Compound	System	Theory	Mean P–Ge distance over 3 neighbors of the defect P atom in a 64-site cell with one k-point [Å]
α-Ge	v_Ge–P_Ge complex, at the experimental lattice parameters, charge state -3, C_3v symmetry	PBEsol	2.395